Simulation summary

Calculations on Cu at the Pd position in Pd2Pt5Y (Pbam, orthorhombic) (1 in 8) with MACE-MPA-0 (machine-learned potential) yield a substitution energy of 0.08 eV.
Calculations on a free-standing 2D crystal of ClCoF (P21/m, monoclinic) (2 layers) with mTASK yield an EA of 3.68 eV.